Simulation summary

Crystal; Space group; Case; Functional; Result
La3Hf4N3; R3; -; DFT (r2SCAN); "ρ 9.94 g/cm³; formation energy ΔEcp relative to the most competing phases 303 meV per atom; cohesive energy Ec 6.05 eV/atom; DOS(EF) 0.49 per eV per atom"
CuF7NaV; C2/c, monoclinic; -; r²SCAN+U; heat of formation -2.70 eV/atom
AsCrCs2F6InMn; P21, monoclinic; -; r²SCANh; volume per atom 18.3 Å³ per atom
BiCrBPTe6; P21; -; r²SCAN+rVV10; "ρ 6.50 g/cm³; formation energy ΔEcp relative to the most competing phases 123 meV per atom; cohesive energy Ec 3.27 eV/atom; DOS(EF) 0.27 per eV per atom"
La2PdAg2Bi4; P21/m; -; r²SCAN+rVV10; total magnetic moment per atom 0.00 μB/atom
AlMnTh(001) surface; Imma, orthorhombic; -; DFT (r2SCAN); surface energy γ 1.45 J/m2
CaHfSe6Y2; C2/c, monoclinic; -; DFT (r2SCAN); heat of formation -2.02 eV/atom
Mo2SiTi(221) surface; P42/mmc, tetragonal; -; DFT (r2SCAN); surface energy γ 2.81 J/m2
CoMn; Imma, orthorhombic; -; DFT (r2SCAN); incompressibility 139 GPa
Y3B; Pmma; -; DFT (r2SCAN); "ρ 4.45 g/cm³; formation energy ΔEcp relative to the most competing phases 24 meV per atom; cohesive energy Ec 4.85 eV/atom; DOS(EF) 0.68 per eV per atom"
Ga2GeTe3; R3m, rhombohedral; -; TASK; theoretical VBM–CBM gap 0.43 eV
MgNiCr4S8; I-4m2; -; DFT (r2SCAN); "ρ 3.62 g/cm³; formation energy ΔEcp relative to the most competing phases 19 meV per atom; cohesive energy Ec 4.19 eV/atom"
FeAl2Si; P63/mmc; no spin; DFT (r2SCAN); heat of formation -0.24 eV/atom
BeFe4SiV2; P4/mmm, tetragonal; double counting: fixed, bands: pbesol, kelvin: 600; PBEsol+DMFT at 600 K with a fixed double counting, paramagnetic; "DMFT spectral gap in the paramagnetic state 0.0 eV; maximum single-axis long-lived local moment of the paramagnetic phase from DMFT 0.07 μB; largest single-axis instantaneous local moment from dynamical mean-field theory 1.74 μB"
CoGaNbO6; P21/c, monoclinic; -; r²SCAN+U; theoretical VBM–CBM gap 1.77 eV
La2SbSn; Cmcm, orthorhombic; -; r²SCAN+rVV10; heat of formation -1.22 eV/atom